Calculated properties

compound	space group	system	functional	remark	resistivity times mean free path, ρλ (along c) [10⁻¹⁶ Ω m²]
Ag2LaAs2	P-3m1	at the lattice parameters of Mg2LaAs2	DFT-r2SCAN	-	17.54
AgPd	I41/amd	-	DFT-r2SCAN	-	17.85
AgAl5	P4/mmm	-	DFT-r2SCAN	-	11.15
Hf3Zn2In	P4/mmm	-	DFT-r2SCAN	-	21.88
SrAu2Si2	I4/mmm	on the lattice of SrCu2Si2	DFT-PBEsol	-	11.59
Ni2Ga2Ge	P-3m1	-	DFT-r2SCAN	-	21.52
CaNiRuGe2	I-4m2	-	DFT-r2SCAN	-	14.79
Ru5Pt	P-62m	-	DFT-r2SCAN	-	5.816
Mg5Ag	R32	-	DFT-PBEsol	-	11.63
Hf4SiP	I422	-	DFT-r2SCAN	-	9.708
Ti2PtNiAl2	P-6m2	-	DFT-r2SCAN	-	4.604
TiTaCu	P4/nmm	at the lattice parameters of TiWCu	DFT-PBEsol	-	17.96
La2Pt	I4/mcm	on the lattice of La2Ni	DFT-r2SCAN	-	12.26
Mo4Ru	I4/m	-	DFT-PBEsol	-	5.571
CaRuRhAs2	I-4m2	-	DFT-r2SCAN	-	16.09
LaCu	P6_3/mmc	at the lattice parameters of LaIr	DFT-r2SCAN	-	14.40
Mg2Pd3Sb	P-3m1	-	DFT-r2SCAN	-	13.04
alpha-ThSi2-type lanthanum disilicide	-	-	DFT-r2SCAN	-	16.15
Sr2MgCu	P4mm	on the lattice of Sr2MgAg	DFT-PBEsol	-	17.33
AuSn	I4/mmm	-	DFT-PBEsol	-	8.032
CaNi2As2	I4/mmm	at the lattice parameters of CaRu2As2	DFT-PBEsol	-	11.38
CuInSn	P42/mmc	on the lattice of AuInSn	DFT-PBEsol	-	11.15
BaAg2AuZn	I4mm	-	DFT-r2SCAN	-	15.91
Hf2GeAs3	P-4m2	-	DFT-PBEsol	doubtful	38.01
BaLaRu2Ge2	P4mm	-	DFT-r2SCAN	-	25.15
MgScTi	P4/nmm	-	DFT-r2SCAN	-	34.40
SrAuSn	P63/mmc	on the lattice of BaAuSn	DFT-PBEsol	-	27.02
LaPt3Zn2	P6/mmm	-	DFT-r2SCAN	-	8.773
CaAg2Ge2	I4/mmm	-	DFT-r2SCAN	-	11.98
BaSc2Ag3	P4/mmm	-	DFT-r2SCAN	-	26.83
Ti3WZn2	P4/mmm	at the lattice parameters of Ti3WAl2	DFT-PBEsol	-	29.07
ZnLaSn	P4/nmm	-	DFT-r2SCAN	-	26.23